First-principles data

With r²SCAN, we obtain for Ca2TiO4 [P4122] (+0.5% uniaxial strain along [001]) a mean electron mass of 1.44 electron masses.
With r2SCAN+rVV10, we obtain for MnGeSe4 [#10] (nonmagnetic calculation) a density of states within about 0.4 eV of the Fermi level of 0.905 states/eV per atom.
With HSE, we obtain for ordered CrTa0.5Nb0.5C2 [#10] a volume of 10.2 Å³ per atom.
With N12, we obtain for NaAgSe [#67] an elastic Debye temperature of 126.5 K.
With GGA-PBEsol, we obtain for CaNiGe2 [#63] a density of states within about 0.2 eV of the Fermi level of 0.441 states/eV per atom, a shear modulus (Hill average) of 40.22 GPa, a Young's modulus (Hill average) of 104.3 GPa, a Poisson's ratio (Hill average) of 0.297, a longitudinal speed of sound in a polycrystal of 4.960 km/s and a transverse speed of sound in a polycrystal of 2.666 km/s.
Calculations on Ti5TaSiC3 [#156] with r2SCAN+SOC yield a density of states within about 0.2 eV of the Fermi level of 0.628 states/eV per atom.
Calculations on ordered Cs0.5Rb0.5ZnBi [#99] with GGA-PBEsol (remark: without LO-TO splitting) yield a top optical phonon of 150 cm⁻¹.
With GGA-PBEsol, we obtain for ordered AgIn0.5Ga0.5S2 [#121] a bulk modulus of 68 GPa.
Calculations on Ag4CuAl3 [#10] with vdW-DF-cx yield a density of states within about 0.2 eV of the Fermi level of 0.256 states/eV per atom.
Calculations on LiBi4Nb3O14 [#15] with r²SCAN yield a lowest optical phonon at the zone centre (negative if imaginary) of 42.12 cm⁻¹, a mean electronic relative permittivity of 5.718 and a long-wavelength refractive index (mean over directions) of 2.391.
Calculations on AuCo2Sn2 [#51] (constrained to the CuCo2Sn2 lattice) with r²SCAN yield a density of states within about 0.2 eV of the Fermi level of 0.434 states/eV per atom, a spin polarisation near the Fermi level of -7.56 % and a largest spin moment on one atom of 0.767 μB.
With HSE03, we obtain for CuAu-I ordered InGaAs2 [P-4m2] a computed band gap of 0.49 eV. In the lab, Ga0.5In0.5As (alloy, F-43m) shows a band gap of 0.72 eV (polycrystal, 300 K, direct, n = 5e16 to 2.5e18 cm-3, photoconductivity).